ωB97M-V/SMD//B3LYP-D4 with no outer waters run on [Te(C2HO4)(OH)3]⁰(aq), seesaw, singlet, ligand bound by 1 carboxyl O, protonated at carboxyl O; ligand, in any protonation state: oxalate finished: WBI of the Te–O bond to the ligand's carboxyl group = 0.25, smallest WBI between Te and coordinated OH⁻ = 0.73, maximum Te–OH Wiberg bond index = 0.81